Computed values

Crystal & Case & Method & Remark & Result \\
\hline
the aqueous cleavage of the Si-O bond of Si(OH)F2-OSiH3 (a cluster model of SiO2) by F⁻ & no further explicit waters, etchant at 1 mol/L, associative path & ωB97M-V/C-PCM//B3LYP-D4 & this method missed its lab check; with so few waters the separated reactants lie too high, so the etchant seems too reactive & ΔGRC relative to isolated reactants (T = 25 °C) -59.5 kJ/mol; ΔG_TS1 referenced to the separate reactants (Si–F bond making and H transfer, T = 25 °C) -33.2 kJ/mol; G(adduct intermediate) − G(separated reactants) at 25 °C -93.8 kJ/mol; relative Gibbs energy of TS2 (Si-O cleavage and H transfer, 25 °C, separated reactants = 0) 0.9 kJ/mol; Gibbs free energy change from the separated reactants to the product complex at 25 °C -45.9 kJ/mol \\
the aqueous cleavage of the Ge-O bond of Ge(OH)3-OH by HCl & 3 further explicit waters, etchant at 1 mol/L, its parts already together, associative path & PBE0-D3(BJ)/SMD//B3LYP-D4 & this method missed its lab check & ΔGRC relative to isolated reactants (T = 25 °C) 6.5 kJ/mol; G(TS1) − G(separated reactants) for Ge–Cl formation at 25 °C 25.1 kJ/mol; free energy of intermediate 1 (adduct) at 25 °C with respect to the separated reactants 17.7 kJ/mol; Gibbs free energy change from the separated reactants to the second intermediate, an adduct, at 25 °C 8.2 kJ/mol; ΔG(separated reactants → Ge-O cleavage TS3) at 25 °C 23.8 kJ/mol; Gibbs free energy change from the separated reactants to the product complex at 25 °C 2.7 kJ/mol \\